DFT results

r2SCAN run on tetragonal MgAs2O4 (P4_2/mbc, no. 135) finished: G = 31.4 GPa, elastic modulus = 80.9 GPa, lateral contraction ratio ν = 0.29, ρ_calc = 4.04 g/cm3, bulk modulus of elasticity = 62.4 GPa, universal anisotropy index A^U = 4.8
r2SCAN+rVV10 run on orthorhombic Rb2ZrSeS2 (Cmcm, no. 63) finished: G = 12.0 GPa, elastic modulus = 31.2 GPa, lateral contraction ratio ν = 0.30, ρ_calc = 3.59 g/cm3, bulk modulus of elasticity = 25.0 GPa, universal anisotropy index A^U = 1.4
r2SCAN+U run on monoclinic Co(VO)2(PO4)2 (P2_1/c, no. 14) finished: G = 57.5 GPa, elastic modulus = 146 GPa, lateral contraction ratio ν = 0.27, ρ_calc = 3.72 g/cm3, bulk modulus of elasticity = 101 GPa, universal anisotropy index A^U = 0.63
r2SCAN run on orthorhombic SrAgGa2Si (Imm2, no. 44) finished: G = 39.8 GPa, elastic modulus = 99.5 GPa, lateral contraction ratio ν = 0.25, ρ_calc = 5.88 g/cm3, bulk modulus of elasticity = 66.1 GPa, universal anisotropy index A^U = 0.10
r2SCAN run on monoclinic La8CoRh2 (C2/m, no. 12) finished: G = 12.1 GPa, elastic modulus = 31.4 GPa, lateral contraction ratio ν = 0.30, ρ_calc = 6.59 g/cm3, bulk modulus of elasticity = 24.9 GPa, universal anisotropy index A^U = 1.2
r2SCAN run on orthorhombic Mg10Si3O14F4 (Pnnm, no. 58) finished: G = 99.2 GPa, elastic modulus = 245 GPa, lateral contraction ratio ν = 0.23, ρ_calc = 3.44 g/cm3, bulk modulus of elasticity = 153 GPa, universal anisotropy index A^U = 0.01
r2SCAN run on NZP-type RbZr2(AsO4)3 finished: G = 38.7 GPa, elastic modulus = 103 GPa, lateral contraction ratio ν = 0.33, ρ_calc = 3.83 g/cm3, bulk modulus of elasticity = 99.7 GPa, universal anisotropy index A^U = 1.1
r2SCAN run on hexagonal HfRhGe (P-62m, no. 189) finished: G = 81.9 GPa, elastic modulus = 215 GPa, lateral contraction ratio ν = 0.31, ρ_calc = 12 g/cm3, bulk modulus of elasticity = 192 GPa, universal anisotropy index A^U = 0.14